Calculated properties

vdW-DF-C09 run on CuNiO₂ in R3̄m, No. 166, on the lattice of CuFeO2 (remark: doubtful: a control may not isolate what it is meant to, or may not be quite as described) finished: net magnetic moment μ = 0.23 μB per atom